hybrid DFT (HSE06) predicts that K2CdSiTe4 [I-42m] (+2.4% shear strain between [110] and [001]) has a calculated band gap of 1.83 eV.